{"compound": "OSn", "system": "two-dimensional structure", "method": "r2SCAN+D3(BJ)", "ionisation energy [eV]": 5.7}
{"compound": "PbWO5", "space_group": "I4mm", "method": "WC", "remark": "doubtful: it includes the strain energy of another functional's geometry", "heat of formation [eV/atom]": -1.4}